Ga2AlN3 (I-4m2) (-2.25% biaxial strain in the (110) plane, other dimensions held) was studied in SevenNet-0 (machine-learned potential), where its energy relative to the unstrained structure equals 15.30 meV per atom and its mean in-plane normal stress in the tension-positive convention equals -10.03 GPa.
wurtzite gallium nitride (+4.5% shear strain between [1-100] and [11-20]) was studied in PBEsol+D4, where its energy relative to the unstrained structure equals 7.701 meV per atom and its shear stress σs equals 4.898 GPa.